{"compound": "amorphous HfO2 with 6.7 OH per 100 Å², then with 6.7 OH per 100 Å² replaced by Cl", "system": "recoil ejection of HfCl4 from the surface, 11.8 eV recoil along the outward surface normal applied to HfCl4 as a unit, bridging ligands included, 2 Hf-O and 4 Cl-Hf surface bonds, Hf 2.37 Å beneath the topmost atom, 1.19 nm² supercell, T = 0 K, single MD trajectory", "method": "r2SCAN molecular dynamics", "remark": "a learned potential made the glass", "F_restoring on HfCl4 at t = 20.04 fs [eV/Å]": 6.39, "F_restoring on HfCl4 at t = 44.04 fs [eV/Å]": 6.24, "F_restoring on HfCl4 at t = 74.04 fs [eV/Å]": 3.50, "F_restoring on HfCl4 at t = 110.04 fs [eV/Å]": 2.52, "F_restoring on HfCl4 at t = 158.04 fs [eV/Å]": 1.65, "F_restoring on HfCl4 at t = 227.04 fs [eV/Å]": 0.51}